Simulation summary

Q: What does r²SCAN give for SrPt6B4 (strontium platinum boride) (space group P-3m1, #164)?
A: The elastic constant C11 is 197 GPa, the elastic constant C12 is 180 GPa, the elastic constant C13 is 116 GPa, the elastic constant C33 is 450 GPa, the elastic constant C44 is 32.4 GPa and the elastic constant C14 is -1.8 GPa.